r2SCAN+rVV10 run on In2GaAlSiTe4 (space group P1) finished: b-axis lattice thermal conductivity at 300 K from the Boltzmann transport equation with r2SCAN = 4.08 W/m·K, lattice thermal conductivity along the c axis at 300 K (BTE, r2SCAN) = 4.35 W/m·K, Λ at κ_cum/κL = 0.5 (r2SCAN phonon BTE, 300 K) = 114.7 nm, isotopically pure average lattice thermal conductivity at 300 K (r2SCAN, BTE) = 4.34 W/m·K, maximum directional lattice thermal conductivity at 300 K from the Boltzmann transport equation with r2SCAN = 4.60 W/m·K